Calculated properties

According to ωB97M-V//PBE0-D3(BJ), the gas-phase reaction La(dmamp)3 → La(dmamp)2 + dmamp (dmamp: 1-dimethylamino-2-methyl-2-propoxo) (remark: not checked against measurements; the functionals disagree widely) has a bond dissociation enthalpy at 298 K of 527.1 kJ/mol, a Gibbs energy of reaction at 298 K and 1 bar of 462 kJ/mol, a Gibbs energy of reaction at 500 K and 1 bar of 415 kJ/mol and a Gibbs energy of reaction at 700 K and 1 bar of 368 kJ/mol.
At the r²SCAN+rVV10 level, NO(ads) on a-HfO2, OH site density 6.7 /nm² (adsorbed as the whole molecule, 0.84 per square nanometre) (remark: one small patch, and a learned potential made the glass) shows a shortest bond from adsorbate N to surface Hf of 2.65 Å and a largest change in N-O bond length on adsorption of -0.001 Å.
At the r²SCAN+rVV10 level, the etch step (*N)2(*NH)Si(NH2) + HF(g) → (*N)2(*NH)SiF + NH3(g) (HF replacing NH2, with a neighbouring group of the surface as the proton's relay) on a-Si3N4 surface model with 4.3 NH2 sites and 4.3 NH sites per nm² (initial coordination shell of the reacting Si: 4 N at 1.71, 1.71, 1.81 and 1.85 Å, scissile bond 1.71 Å, supercell area 1.16 nm²) (remark: not checked against measurements; its edge-sharing tetrahedra may be unusually reactive; one patch of a glass that a learned potential made; one site of one small amorphous model; other bonds change too; the surface is metastable, as it has a lower form) shows a reaction energy (from the separated reactants to the separated products) of -0.98 eV, a reaction energy (from the separated reactants to the adsorbed products, before desorption) of -1.32 eV and a desorption energy of the gaseous product of 0.35 eV.
At the LAK ΔSCF on r²SCAN geometries level, an O atom (neighbours Ga at 1.81 Å (which has 4 O), Zn at 1.97 Å (5 O), In at 2.10 Å (5 O); 3.6 Å from the defect) at interstitial H (charge -1; as H on metal; nearest metals Ga at 1.6 Å, Zn at 1.7 Å, In at 2.9 Å, Zn at 3.0 Å and Zn at 3.5 Å) in amorphous InGaZnO4 (remark: not checked against measurements; a learned potential made the glass; usually not the lowest form at this charge; includes a lasting rearrangement of the glass; without the cell's charged background, about 0.2 eV higher per unit of positive charge) shows a core-level O 1s binding-energy shift (relative to its element's mean in the defect-free film) of -0.18 eV.
According to r²SCAN+rVV10, a 5-layer stack of WS2 in AbA BcB CbC BcB AbA stacking (stacking notation starts at the bottom, capitals mark anions) (remark: not checked against measurements) has an interlayer binding energy (per interface) of 22.52 meV/Å², an electrostatic potential step (vacuum above minus below) of 0.0 mV and an out-of-plane 2D polarization (positive upward) of 0.000 pC/m.
According to PBE0-D3(BJ)//ωB97X-D3(BJ), gaseous Y(OH)2 (name: dihydroxoyttrium) (remark: not checked against measurements) has a vertical ionization energy of 5.75 eV, an adiabatic ionization energy of 5.65 eV, a vertical electron affinity of 0.62 eV, an adiabatic electron affinity of 0.66 eV and an anion vertical detachment energy of 0.68 eV.
At the r2SCAN level, SiGe:B (F-43m, N_B = 8.7×10²⁰ cm⁻³, 3.7% of Ge sites) (ordered alloy, periodically repeated neutral dopants, lattice constants fixed at the undoped r2SCAN values, no SOC) (remark: not checked against measurements) shows a dopant scattering potential for holes (rms matrix element times cell volume, between states 0.65 Å⁻¹ apart and 0.43 eV from the band edge) of 10 eV Å³.
According to HSE06, Ti incorporated on the Mo sublattice (Ti_Mo) in 2H-MoSe2 in P6_3/mmc, No. 194 (remark: this method missed its lab check on levels) has a zero phonon line (hole capture at charge -2) of 0.75 eV, a relaxation energy (hole capture at charge -2) of 0.02 eV, an emission peak if radiative (hole capture at charge -2) of 0.73 eV and an emission width at 300 K (hole capture at charge -2) of 0.07 eV.
At the RPBE//rev-vdW-DF2 level, the reaction Al(C2H5)3F* → Al(C2H5)3* + F* on Al-terminated RuAl(100) (remark: only an estimate, as no saddle converged) shows an activation barrier from the adsorbed reactant of 0.94 eV.
At the ωB97M-V//r²SCAN+rVV10 level, the reaction Cl* + H* → HCl(g) (recombinative desorption; both atoms leave one Ge atom) with both atoms from the first of two neighbouring top atoms that aren't dimerised (GeH-Cl and GeH-H) on otherwise H-covered Si(001)-2×1 (2.36 nm² cell) (remark: r2SCAN+rVV10 missed its lab check on barriers) shows an activation barrier of 2.19 eV and a reverse barrier (from the adsorbed products) of 0.79 eV.
At the r²SCAN-D4//ωB97X-D3(BJ) (ωB97X-V for some structures) level, the reactant complex of the gas-phase oxidative addition MoCp(CO)(NO) + NH3 → MoH(NH2)Cp(CO)(NO) (singlet) (remark: not checked against measurements) shows an enthalpy at 298 K relative to the separated reactants of -141.6 kJ/mol.
According to harmonic transition-state theory on r²SCAN+rVV10//rev-vdW-DF2, the bond-breaking step CH3CH2OH* → CH3CHOH* + hydrogen adatom on molybdenum (110) with a preadsorbed CH2CHCHCH2 density of 1.8 nm⁻² (slab area 1.12 × 10⁻¹⁴ cm² per cell) (remark: the same calculation in rev-vdW-DF2 missed its lab check on clean surfaces' barriers; any barrier to entering the layer is left out) has a log10 of the reaction probability per collision from the gas (300 °C, if the layer doesn't block it) of -0.9.
According to ωB97M-V//ωB97X-D3(BJ), the gas-phase dissociation GaMe2(NMe3)⁻ → GaMe(NMe3) + CH3⁻ (remark: not checked against measurements) has a dissociation energy at 0 K of 2.07 eV.
According to TASK on r²SCAN+rVV10 geometries, a wurtzite Al0.67Sc0.33N(0001) thin-film capacitor with its top and bottom Pt(111) electrodes shorted together (8 cation planes thick, ordered alloy with zigzag chains of the rarer cation, fcc Pt strained to fit the film, abrupt single-domain model, with Al in place of all the outermost cations at its top interface, polarized toward the top interface) (remark: not checked against measurements) has an out-of-plane electric field in the film (negative if it opposes the polarization) of 1.1 MV/cm.
According to PBEsol, C interstitial migration in C54-TiSi2 (path: the lowest for long-range travel along one line) (remark: a rival form or path lies close; not checked against measurements) has a migration volume (positive if pressure raises the barrier) of 5.9 Å³, a slope of the migration barrier with tensile biaxial strain in the (001) plane of -268 meV/% and a slope of the migration barrier with tensile strain under uniaxial stress along [100] of -81 meV/%.
At the r²SCAN ΔSCF on r²SCAN+rVV10 geometries level, a C atom (in C6H5CoO; bonded to H, 2 C and Co; one of 5 alike) of reacted CoCp(CO)2 (split into C6H5CoO (on Ir) and CO (on Ir)) on Ir(111)-(2×2)-O (θ = 1/4, fcc sites) (surface coverage 0.98 nm⁻²) (remark: not checked against measurements; other products may be lower) shows a core-level C 1s binding-energy shift (relative to C bonded to H, 2 C and Co in gaseous CoCp(CO)2, after adding the adsorbate-free surface's work function) of -1.04 eV, an initial-state part of the C 1s shift (relative to C bonded to H, 2 C and Co in gaseous CoCp(CO)2, after adding the adsorbate-free surface's work function) of 1.19 eV and a final-state (screening) part of the C 1s shift (relative to C bonded to H, 2 C and Co in gaseous CoCp(CO)2, after adding the adsorbate-free surface's work function) of -2.23 eV.